Calculations on trigonal NaLaS₂ [P-3m1, No. 164] with r2SCAN+rVV10 yield a formation enthalpy of -2.10 eV per atom.
With r2SCAN+rVV10, we obtain for NaSiB [P63/mmc] a formation enthalpy of -0.04 eV per atom.
With GGA-PBE, we obtain for vacancy-ordered double perovskite K2PtBr6 [Fm-3m] a formation enthalpy of -1.00 eV per atom. Experiment gives it a formation enthalpy of -1040 kJ/mol (single crystal, 298 K).
With HSE06 hybrid DFT, we obtain for tetragonal Ca₂CuFeN₂ [P4₂/mcm, No. 132] a formation enthalpy of -0.61 eV per atom.